DFT results

When Au1 Co2 Sn2 (Pmma, orthorhombic) is calculated with MACE-MPA-0 (machine-learned potential), the bulk modulus is 124 GPa.